Crystal & Space group & Method & Result \\
\hline
FePd6Pt & P4/mmm, no. 123 & OFR2 & D(E) averaged from about 0.2 eV below to about 0.2 eV above E_F 1.133 states/eV per atom; spin polarization ratio near the Fermi energy -22.30 %; largest local spin magnetic moment μ_spin 3.328 μ_B \\
Y2LuZn6Al6 & Fmmm, no. 69 & r2SCAN & bulk modulus B 90 GPa \\